CrAlPtSe4 (#115) by r2SCAN+rVV10 -> largest site-resolved magnetic moment 2.69 μ_B, saturation magnetic polarisation Js 0.11 T, modulus of the electron spin polarization P(EF) 26 %, FM stabilisation energy against the most favourable competing order 8 meV per magnetic atom
AlMn3As3 (#8) by r2SCAN -> computed VBM–CBM gap 0.5 eV